Simulation summary

Q: What does DFT-r2SCAN give for the (001) surface of PdAg5Cd [Imm2] (remark: on the Cd side of (001), nearest to Pd)?
A: The energy barrier for dissociating gaseous H2 on the surface (r²SCAN) is 0.98 eV, the H2 dissociation TS energy (r2SCAN) is 0.98 eV and the final-state energy for H2 dissociation onto adjacent sites (r2SCAN) is 0.82 eV.

Q: What does DFT-r2SCAN give for a (0001)-oriented Sn3Ti5C3 surface [R3m]?
A: The energy barrier for dissociating gaseous H2 on the surface (r²SCAN) is 0.82 eV, the H2 dissociation TS energy (r2SCAN) is 0.82 eV and the final-state energy for H2 dissociation onto adjacent sites (r2SCAN) is 0.11 eV.